DFT results

monoclinic HfO2 in P21/c, La on Hf's site next to interstitial Li, charge +1, spin 1/2, about C1 symmetry, nucleus: Hf with 7 O at 2.01 to 2.21 Å, 2.21 Å from the atom with the most spin / PBEsol on HSE06 geometries (remark: the isotropic part lacks core polarization) / ¹⁷⁷Hf isotropic hyperfine parameter a_iso: -8.76 MHz / axial part (A∥ − A_iso)/2 of the ¹⁷⁷Hf hyperfine tensor: -0.27 MHz